Calculated properties

Crystal & Method & Remark & Result \\
\hline
glassy Si$_{0.298}$C$_{0.649}$N$_{0.053}$:H (6 at.% H, 2.060 g/cm3) & r2SCAN+rVV10 & a learned potential made the glass; this method failed its lab check; its conductivities tend to be low & κ$_{AF}$ at 100 K 0.372 W m-1 K-1; κ$_{AF}$ at 150 K 0.568 W m-1 K-1; κ$_{AF}$ at 200 K 0.707 W m-1 K-1; κ$_{AF}$ at 250 K 0.803 W m-1 K-1; κ$_{AF}$ at 400 K 0.955 W m-1 K-1; κ$_{AF}$ at 500 K 1.00 W m-1 K-1 \\
glassy tantalum lanthanum hafnium oxide (Ta$_{0.87}$La$_{0.07}$Hf$_{0.06}$O$_{2.4}$) & r2SCAN+rVV10 & a learned potential made the glass; this method failed its lab check; its conductivities tend to be low & κ$_{AF}$ at 600 K 0.796 W m-1 K-1 \\